At the TASK level, Ga$_2$CS in No. 122 (constrained to the Al$_2$CS lattice) shows an effective mass of electrons of 0.34 m0.
At the DFT (r2SCAN) level, Li$_2$PtF$_6$ in No. 225 shows an effective mass of electrons of 1.34 m0.
According to DFT (r2SCAN), InAl3AsSb3 in R3m has an effective mass of electrons of 0.08 m0.
At the hybrid DFT (HSE06) level, AuTaBr6 in R-3 (at 8 GPa) shows an effective mass of electrons of 0.83 m0.
According to hybrid DFT (HSE06), La$_4$PtO$_8$ in No. 65 (at p = 6 GPa) has an effective mass of electrons of 0.50 m0.
At the DFT (PBEsol) level, Mg$_3$TeSe$_2$ in No. 71 (+2% biaxial strain in (010), no Poisson relaxation) shows an effective mass of electrons of 0.25 m0.
According to DFT (PBEsol), BaHSeBr in No. 186 has an effective mass of electrons of 0.73 m0.
At the r2SCAN+D3(BJ) level, CH$_3$Br in No. 14 shows an effective mass of electrons of 1.19 m0.